First-principles data

substitutional Co (on Si) at the (101) twin interface in Strukturbericht C54 TiSi2, solute coverage 1.24 nm⁻², axes a < b < c
functional: PBEsol
remark: the functionals differ on the solute's moment
magnetic moment of the Co impurity: 0.60 μB

Co in the Σ19 (331)[1-10] symmetrical tilt grain boundary of fcc Cu, substitutional at Cu site, 3.59 solute atoms/nm²
functional: PBEsol
remark: the solute's site lies off the boundary plane
magnetic moment of the Co impurity: 1.41 μB